crystal  symmetry  functional  result  measured
BaSr$_2$(PO$_4$)$_2$  R-3m, rhombohedral  r²SCAN+rVV10  density 4.88 g/cm³; atomization energy per atom 5.98 eV/atom  -
PTO  R-3, rhombohedral  r²SCAN+rVV10  bulk modulus K 47 GPa  PbTiO3 (P4mm): bulk modulus = 81.56 GPa
intermetallic TmWIr$_8$  P4/m, tetragonal  DFT-r2SCAN  volume per atom 15.2 Å³ per atom  -
U2SeS  R-3m  DFT-r2SCAN  E$_f$ -1.60 eV/atom  -
manganese iron arsenide (Mn$_2$Fe$_5$As$_4$)  P4mm, tetragonal  DFT-r2SCAN  maximum on-site magnetic moment 3.81 μ_B; saturation magnetisation μ_0M_s 0.00 T; modulus of the electron spin polarization P(E$_F$) 0.0 %; energy of the lowest non-ferromagnetic order relative to the ferromagnetic state -53 meV per magnetic atom  -
Zr3Rh  I-42m  DFT-r2SCAN  density 7.57 g/cm³; ΔE vs. competing phases 2 meV per atom; atomization energy per atom 6.07 eV/atom; electronic density of states at the Fermi level N(E$_F$) 1.13 per eV per atom  Zr3Rh (amorphous): density = 7.5 g/cm³ (melt-spun metallic glass, nominal composition)
HfOsIr  Pnma  DFT-r2SCAN  volume per atom 16.1 Å³ per atom  -
Ba3CaMg2Ge3  P21/m  DFT-PBE  E$_f$ -0.54 eV/atom  -